gaseous SnCl3(dmae), name: trichloro(2-dimethylaminoethoxo)tin / binary-encounter-Bethe (BEB) theory on Hartree-Fock orbitals with an ωB97M-V threshold (remark: not checked against measurements) / total electron-impact ionization cross section at 12 eV 0.291 Å² / total electron-impact ionization cross section at 15 eV 2.51 Å² / total electron-impact ionization cross section at 20 eV 7.86 Å² / total electron-impact ionization cross section at 30 eV 16.1 Å² / total electron-impact ionization cross section at 50 eV 23.3 Å² / total electron-impact ionization cross section at 70 eV 25.0 Å²
gaseous CH2=CHCN, name: acrylonitrile / binary-encounter-Bethe (BEB) theory on Hartree-Fock orbitals with an ωB97M-V threshold (remark: not checked against measurements) / total electron-impact ionization cross section at 12 eV 0.124 Å² / total electron-impact ionization cross section at 15 eV 0.632 Å² / total electron-impact ionization cross section at 20 eV 2.05 Å² / total electron-impact ionization cross section at 30 eV 4.44 Å² / total electron-impact ionization cross section at 50 eV 6.64 Å² / total electron-impact ionization cross section at 70 eV 7.24 Å²
gaseous TiEtCl3, name: trichloro(ethyl)titanium / binary-encounter-Bethe (BEB) theory on Hartree-Fock orbitals with an ωB97M-V threshold (remark: not checked against measurements; Hartree-Fock's electronic state may differ from DFT's) / total electron-impact ionization cross section at 12 eV 0.187 Å² / total electron-impact ionization cross section at 15 eV 1.52 Å² / total electron-impact ionization cross section at 20 eV 5.71 Å² / total electron-impact ionization cross section at 30 eV 11.4 Å² / total electron-impact ionization cross section at 50 eV 16.1 Å² / total electron-impact ionization cross section at 70 eV 17.2 Å²
gaseous WO2(OH)2, name: dihydroxodioxotungsten / binary-encounter-Bethe (BEB) theory on Hartree-Fock orbitals with an ωB97M-V threshold (remark: not checked against measurements; Hartree-Fock's electronic state may differ from DFT's) / total electron-impact ionization cross section at 12 eV 0.0461 Å² / total electron-impact ionization cross section at 15 eV 0.375 Å² / total electron-impact ionization cross section at 20 eV 1.96 Å² / total electron-impact ionization cross section at 30 eV 4.97 Å² / total electron-impact ionization cross section at 50 eV 7.96 Å² / total electron-impact ionization cross section at 70 eV 9.09 Å²
gaseous TiMeF3, name: trifluoro(methyl)titanium / binary-encounter-Bethe (BEB) theory on Hartree-Fock orbitals with an ωB97M-V threshold (remark: not checked against measurements; Hartree-Fock's electronic state may differ from DFT's) / total electron-impact ionization cross section at 12 eV 0.0582 Å² / total electron-impact ionization cross section at 15 eV 0.310 Å² / total electron-impact ionization cross section at 20 eV 1.33 Å² / total electron-impact ionization cross section at 30 eV 3.97 Å² / total electron-impact ionization cross section at 50 eV 6.68 Å² / total electron-impact ionization cross section at 70 eV 7.75 Å²
gaseous SeO2, name: selenium dioxide / binary-encounter-Bethe (BEB) theory on Hartree-Fock orbitals with an ωB97M-V threshold (remark: not checked against measurements) / total electron-impact ionization cross section at 12 eV 0.0172 Å² / total electron-impact ionization cross section at 15 eV 0.448 Å² / total electron-impact ionization cross section at 20 eV 1.51 Å² / total electron-impact ionization cross section at 30 eV 3.35 Å² / total electron-impact ionization cross section at 50 eV 5.11 Å² / total electron-impact ionization cross section at 70 eV 5.70 Å²
gaseous MoO2Br2, name: dibromodioxomolybdenum / binary-encounter-Bethe (BEB) theory on Hartree-Fock orbitals with an ωB97M-V threshold (remark: not checked against measurements; Hartree-Fock's electronic state may differ from DFT's) / total electron-impact ionization cross section at 12 eV 0.0937 Å² / total electron-impact ionization cross section at 15 eV 1.28 Å² / total electron-impact ionization cross section at 20 eV 4.22 Å² / total electron-impact ionization cross section at 30 eV 8.39 Å² / total electron-impact ionization cross section at 50 eV 11.9 Å² / total electron-impact ionization cross section at 70 eV 12.7 Å²
gaseous SiMe2(OH)2, name: dihydroxydimethylsilane / binary-encounter-Bethe (BEB) theory on Hartree-Fock orbitals with an ωB97M-V threshold (remark: not checked against measurements) / total electron-impact ionization cross section at 12 eV 0.164 Å² / total electron-impact ionization cross section at 15 eV 0.750 Å² / total electron-impact ionization cross section at 20 eV 3.22 Å² / total electron-impact ionization cross section at 30 eV 7.17 Å² / total electron-impact ionization cross section at 50 eV 10.7 Å² / total electron-impact ionization cross section at 70 eV 11.7 Å²
gaseous SnCl3(O2CH), name: trichloro(formato)tin / binary-encounter-Bethe (BEB) theory on Hartree-Fock orbitals with an ωB97M-V threshold (remark: not checked against measurements) / total electron-impact ionization cross section at 12 eV 0.0296 Å² / total electron-impact ionization cross section at 15 eV 1.18 Å² / total electron-impact ionization cross section at 20 eV 4.64 Å² / total electron-impact ionization cross section at 30 eV 9.83 Å² / total electron-impact ionization cross section at 50 eV 14.4 Å² / total electron-impact ionization cross section at 70 eV 15.6 Å²
gaseous SF5Br, name: bromopentafluorosulfur / binary-encounter-Bethe (BEB) theory on Hartree-Fock orbitals with an ωB97M-V threshold (remark: not checked against measurements) / total electron-impact ionization cross section at 12 eV 0.0905 Å² / total electron-impact ionization cross section at 15 eV 0.777 Å² / total electron-impact ionization cross section at 20 eV 2.00 Å² / total electron-impact ionization cross section at 30 eV 4.95 Å² / total electron-impact ionization cross section at 50 eV 8.32 Å² / total electron-impact ionization cross section at 70 eV 9.67 Å²
gaseous MnOBr, name: bromooxomanganese / binary-encounter-Bethe (BEB) theory on Hartree-Fock orbitals with an ωB97M-V threshold (remark: not checked against measurements; its ionization threshold is unsure; Hartree-Fock's electronic state may differ from DFT's; spin-contaminated) / total electron-impact ionization cross section at 12 eV 0.342 Å² / total electron-impact ionization cross section at 15 eV 1.56 Å² / total electron-impact ionization cross section at 20 eV 3.47 Å² / total electron-impact ionization cross section at 30 eV 5.93 Å² / total electron-impact ionization cross section at 50 eV 7.86 Å² / total electron-impact ionization cross section at 70 eV 8.26 Å²
gaseous GeH3Et, name: ethylgermane / binary-encounter-Bethe (BEB) theory on Hartree-Fock orbitals with an ωB97M-V threshold (remark: not checked against measurements) / total electron-impact ionization cross section at 12 eV 0.202 Å² / total electron-impact ionization cross section at 15 eV 1.32 Å² / total electron-impact ionization cross section at 20 eV 3.74 Å² / total electron-impact ionization cross section at 30 eV 7.19 Å² / total electron-impact ionization cross section at 50 eV 9.73 Å² / total electron-impact ionization cross section at 70 eV 10.1 Å²
gaseous ClO, name: chlorine monoxide / binary-encounter-Bethe (BEB) theory on Hartree-Fock orbitals with an ωB97M-V threshold (remark: not checked against measurements) / total electron-impact ionization cross section at 12 eV 0.0436 Å² / total electron-impact ionization cross section at 15 eV 0.348 Å² / total electron-impact ionization cross section at 20 eV 1.11 Å² / total electron-impact ionization cross section at 30 eV 2.46 Å² / total electron-impact ionization cross section at 50 eV 3.75 Å² / total electron-impact ionization cross section at 70 eV 4.14 Å²
gaseous Mo(iPr)F5, name: pentafluoro(isopropyl)molybdenum / binary-encounter-Bethe (BEB) theory on Hartree-Fock orbitals with an ωB97M-V threshold (remark: not checked against measurements; Hartree-Fock's electronic state may differ from DFT's) / total electron-impact ionization cross section at 12 eV 0.111 Å² / total electron-impact ionization cross section at 15 eV 0.388 Å² / total electron-impact ionization cross section at 20 eV 2.12 Å² / total electron-impact ionization cross section at 30 eV 6.93 Å² / total electron-impact ionization cross section at 50 eV 12.1 Å² / total electron-impact ionization cross section at 70 eV 14.1 Å²
gaseous SiCl3(OSiMe3), name: trichloro(trimethylsiloxy)silane / binary-encounter-Bethe (BEB) theory on Hartree-Fock orbitals with an ωB97M-V threshold (remark: not checked against measurements) / total electron-impact ionization cross section at 12 eV 0.314 Å² / total electron-impact ionization cross section at 15 eV 1.95 Å² / total electron-impact ionization cross section at 20 eV 7.45 Å² / total electron-impact ionization cross section at 30 eV 15.5 Å² / total electron-impact ionization cross section at 50 eV 22.2 Å² / total electron-impact ionization cross section at 70 eV 23.7 Å²
gaseous SiO(OH), name: hydroxooxosilicon / binary-encounter-Bethe (BEB) theory on Hartree-Fock orbitals with an ωB97M-V threshold (remark: not checked against measurements) / total electron-impact ionization cross section at 12 eV 0.110 Å² / total electron-impact ionization cross section at 15 eV 0.575 Å² / total electron-impact ionization cross section at 20 eV 1.70 Å² / total electron-impact ionization cross section at 30 eV 3.53 Å² / total electron-impact ionization cross section at 50 eV 5.20 Å² / total electron-impact ionization cross section at 70 eV 5.71 Å²
gaseous NbCl5(NH3), name: amminepentachloroniobium / binary-encounter-Bethe (BEB) theory on Hartree-Fock orbitals with an ωB97M-V threshold (remark: not checked against measurements; Hartree-Fock's electronic state may differ from DFT's) / total electron-impact ionization cross section at 12 eV 0.167 Å² / total electron-impact ionization cross section at 15 eV 2.14 Å² / total electron-impact ionization cross section at 20 eV 7.33 Å² / total electron-impact ionization cross section at 30 eV 14.4 Å² / total electron-impact ionization cross section at 50 eV 20.2 Å² / total electron-impact ionization cross section at 70 eV 21.4 Å²
gaseous c-C4HF7, name: heptafluorocyclobutane / binary-encounter-Bethe (BEB) theory on Hartree-Fock orbitals with an ωB97M-V threshold (remark: not checked against measurements; its ionization threshold is unsure) / total electron-impact ionization cross section at 12 eV 0.00194 Å² / total electron-impact ionization cross section at 15 eV 0.165 Å² / total electron-impact ionization cross section at 20 eV 0.834 Å² / total electron-impact ionization cross section at 30 eV 4.09 Å² / total electron-impact ionization cross section at 50 eV 8.53 Å² / total electron-impact ionization cross section at 70 eV 10.6 Å²
gaseous MoO2ClBr, name: bromochlorodioxomolybdenum / binary-encounter-Bethe (BEB) theory on Hartree-Fock orbitals with an ωB97M-V threshold (remark: not checked against measurements; Hartree-Fock's electronic state may differ from DFT's) / total electron-impact ionization cross section at 12 eV 0.126 Å² / total electron-impact ionization cross section at 15 eV 1.08 Å² / total electron-impact ionization cross section at 20 eV 3.76 Å² / total electron-impact ionization cross section at 30 eV 7.75 Å² / total electron-impact ionization cross section at 50 eV 11.2 Å² / total electron-impact ionization cross section at 70 eV 12.1 Å²
gaseous GaH3(NH3), name: amminetrihydridogallium / binary-encounter-Bethe (BEB) theory on Hartree-Fock orbitals with an ωB97M-V threshold (remark: not checked against measurements) / total electron-impact ionization cross section at 12 eV 0.672 Å² / total electron-impact ionization cross section at 15 eV 1.73 Å² / total electron-impact ionization cross section at 20 eV 3.29 Å² / total electron-impact ionization cross section at 30 eV 5.52 Å² / total electron-impact ionization cross section at 50 eV 7.22 Å² / total electron-impact ionization cross section at 70 eV 7.52 Å²
gaseous AlFBr2, name: dibromofluoroaluminium / binary-encounter-Bethe (BEB) theory on Hartree-Fock orbitals with an ωB97M-V threshold (remark: not checked against measurements) / total electron-impact ionization cross section at 12 eV 0.103 Å² / total electron-impact ionization cross section at 15 eV 1.51 Å² / total electron-impact ionization cross section at 20 eV 4.17 Å² / total electron-impact ionization cross section at 30 eV 7.59 Å² / total electron-impact ionization cross section at 50 eV 10.2 Å² / total electron-impact ionization cross section at 70 eV 10.6 Å²
gaseous HfOI2, name: diiodooxohafnium / binary-encounter-Bethe (BEB) theory on Hartree-Fock orbitals with an ωB97M-V threshold (remark: not checked against measurements; Hartree-Fock's electronic state may differ from DFT's) / total electron-impact ionization cross section at 12 eV 0.944 Å² / total electron-impact ionization cross section at 15 eV 3.70 Å² / total electron-impact ionization cross section at 20 eV 7.64 Å² / total electron-impact ionization cross section at 30 eV 12.0 Å² / total electron-impact ionization cross section at 50 eV 14.7 Å² / total electron-impact ionization cross section at 70 eV 14.9 Å²
gaseous AlClBr2, name: dibromochloroaluminium / binary-encounter-Bethe (BEB) theory on Hartree-Fock orbitals with an ωB97M-V threshold (remark: not checked against measurements) / total electron-impact ionization cross section at 12 eV 0.136 Å² / total electron-impact ionization cross section at 15 eV 1.92 Å² / total electron-impact ionization cross section at 20 eV 5.47 Å² / total electron-impact ionization cross section at 30 eV 9.69 Å² / total electron-impact ionization cross section at 50 eV 12.7 Å² / total electron-impact ionization cross section at 70 eV 13.0 Å²
gaseous LaCl3, name: lanthanum trichloride / binary-encounter-Bethe (BEB) theory on Hartree-Fock orbitals with an ωB97M-V threshold (remark: not checked against measurements; Hartree-Fock's electronic state may differ from DFT's) / total electron-impact ionization cross section at 12 eV 0.159 Å² / total electron-impact ionization cross section at 15 eV 2.35 Å² / total electron-impact ionization cross section at 20 eV 6.06 Å² / total electron-impact ionization cross section at 30 eV 10.3 Å² / total electron-impact ionization cross section at 50 eV 13.8 Å² / total electron-impact ionization cross section at 70 eV 14.4 Å²